DFT results

Formula & Space group & Functional & Result \\
\hline
Ti$_5$In$_2$C$_3$ & #166 & r2SCAN & shear modulus 116 GPa; Young's modulus E 277 GPa; Poisson's ratio 0.20; volumetric mass density 5.98 g cm⁻³; B 150 GPa; universal elastic anisotropy index 0.09 \\
CsCe$_2$Br$_7$ & #62 & r²SCAN+U & density-of-states mass of conduction electrons 19 m0; N$_C$ (300 K) 2e+21 cm⁻³; splitting between the lowest CB and the next like-spin CB 0.00 eV; absolute energy difference between the majority- and minority-spin conduction band edges 0.86 eV; m*$_{DOS}$,h 14 m0; effective valence band density of states (300 K) 1.4e+21 cm⁻³ \\
Na$_3$Sr(O$_2$)$_4$ & #69 & r2SCAN & ⟨V$_{Bader}$⟩(Na) 8.2 Å3; ⟨V$_{Bader}$⟩(Sr) 16.6 Å3; ⟨V$_{Bader}$⟩(O) 14.9 Å3 \\
InAl$_2$CrS$_6$ & #15 & r2SCAN & 5s orbital population per In atom (occupied states) 0.9; VBM-referenced center of mass of the occupied In 5s partial DOS -6.38 eV; 5p orbital population per In atom (occupied states) 1.5; 3p orbital population per Al atom (occupied states) 1.6; 3d orbital population per Cr atom (occupied states) 4.6; VBM-referenced center of mass of the occupied Cr 3d partial DOS -2.19 eV \\
YAg$_4$Si$_2$ & #65 & r2SCAN & reflectance at 450 nm 45 %; reflectance at 550 nm 46 %; reflectance at 633 nm 56 %; reflectance at 650 nm 58 % \\
NaCeMgBr$_6$ & #163 & r²SCAN+U & Ce local moment 1.01 Bohr magnetons \\
Sn$_3$As$_2$P & #139 & r2SCAN & electronic density of states at the Fermi level N(E$_F$) 0.31 per eV per atom \\
GaSiP$_3$ & #62 & r2SCAN & 4s orbital population per Ga atom (occupied states) 1.1; gallium 4s band centre (filled states only, Fermi level at zero) -7.55 eV; 4p orbital population per Ga atom (occupied states) 1.9; 3p orbital population per Si atom (occupied states) 2.4; 3p orbital population per P atom (occupied states) 3.6; phosphorus 3p band centre (filled states only, Fermi level at zero) -4.21 eV \\